DFT results

formula  symmetry  system  functional  remark  result
Sn2SSeTe2  C2/m  neutral Se-on-Sn antisite (next to 2 S, 2 Se and 2 Te), 36-atom cell  HSE06 hybrid DFT  -  density of states within about 0.4 eV of the Fermi energy 0.149 states/eV per atom
LaAuZn2Ge  I4mm  -  TM  doubtful: it includes the strain energy of another functional's geometry  ΔHf -0.58 eV/atom